According to r2SCAN meta-GGA, FeGa2S4 (I-42m) has a band centre from the valence band top (filled shells, S 3p) of -3.49 eV. According to r2SCAN meta-GGA, Cd3Cs4F12K (Im-3m) has a states at the Fermi level per eV per atom of its element (Cd 4d) of 0.44 and a states at the Fermi level per eV per atom of its element (F 2p) of 0.40. According to r2SCAN meta-GGA, Ba3Ga2Pb2 (Immm) has a mean Bader charge (Ba) of 1.20 e, a mean Bader charge (Ga) of -0.54 e and a mean Bader charge (Pb) of -1.26 e. At the r²SCAN+U level, AlB2FeO6 (R-3) shows a bulk over shear modulus of 1.70, a longitudinal sound speed of 9.79 km/s, a transverse sound speed of 5.63 km/s, a mean sound speed of 6.25 km/s, a Debye temperature of 913 K and a minimum lattice thermal conductivity of 2.8 W/(m K). At the r2SCAN meta-GGA level, CrPtRh2 (P4/mmm) shows an elastic constant (C11) of 368 GPa, an elastic constant (C12) of 162 GPa, an elastic constant (C13) of 168 GPa, an elastic constant (C33) of 361 GPa, an elastic constant (C44) of 172 GPa and an elastic constant (C66) of 163 GPa. According to r2SCAN meta-GGA, Hf3In (Pm-3m) has a calculated band gap with spin-orbit coupling of 0.00 eV. According to r²SCAN+U+rVV10, Br6GaTiTl2 (P-1) has a nearest neighbours (Ti–Br) of 2.56 Å, a nearest neighbours (Ga–Br) of 2.98 Å and a nearest neighbours (Tl–Br) of 3.29 Å. According to r²SCAN+rVV10, C11H11NO4 (P-1) has a nearest neighbours (H–O) of 0.98 Å, a nearest neighbours (H–N) of 1.05 Å, a nearest neighbours (C–H) of 1.08 Å, a nearest neighbours (C–O) of 1.24 Å, a nearest neighbours (C–N) of 1.33 Å and a nearest neighbours (C–C) of 1.37 Å. According to r²SCAN+rVV10, AuKPRb (P21/m) has an electron mass (along b) of 0.16 m_e, an electron mass (at 18° from a) of 0.60 m_e and an electron mass (at 18° from the normal to the ab plane) of 0.74 m_e. According to r2SCAN meta-GGA, the 189Os Mössbauer effect in AlLiNbOs (F-43m) has an isomer shift against a source of ¹⁸⁹Ir (Os) of -1.24 mm/s and a quadrupole coupling (Os) of 0.00 mm/s. At the r2SCAN meta-GGA level, AgMg5Pt4 (P4/mmm) shows an interband ε2 (3 eV) of 8.1 and an interband ε2 (5 eV) of 4.5. At the HSE06 hybrid DFT level, Cu2EuF8Pb (I422) shows a calculated band gap of 0.00 eV.